crystal & case & theory & remark & net Mo growth per cycle (100 °C) [atoms/nm²] & net Mo growth per cycle (200 °C) [atoms/nm²] & net Mo growth per cycle (300 °C) [atoms/nm²] & net Mo growth per cycle (400 °C) [atoms/nm²] \\
\hline
thermal ALD of Mo on Mo(110) from MoO2Br2, then Si2H6 & doses: 10 Pa for 2 s then 100 Pa for 10 s, with 5 s purges & a mean-field microkinetic model on RPBE//rev-vdW-DF2 (worse than guessing on published processes) & this model missed its lab check; some by-products' volatility is assumed; saturation is unsure, as dense layers rebuild the surface; no growth of Mo, with solid SiO2 favoured; that may be false, as this functional puts deposition too far uphill & 0.00 & 0.00 & 0.00 & 0.019 \\